When La₄AlGa₃O₁₂ (space group P1̄, triclinic) is calculated with rMS-RPBEl, the calculated lowest direct bandgap is 4.587 eV.

When Y₂Cr₂C₃ (space group C2/m, monoclinic) is calculated with RPA@r²SCAN, the ΔEf is -0.40 eV per atom.

When TaAl3 (space group Fm-3m) is calculated with hybrid DFT (HSE06), the calculated band gap Eg is 0.00 eV. In experiments on TaAl3 (I4/mmm), the band gap is 0 eV (metallic, no gap).

When Fe2PtNi9 (space group P4/mmm) is calculated with MACE-MPA-0 (machine-learned potential), the Hill shear modulus is 97.27 GPa, the Hill Young's modulus EH is 253.1 GPa, the C11 is 292.9 GPa, the C12 is 172.2 GPa, the C13 is 168.5 GPa and the C33 is 303.5 GPa.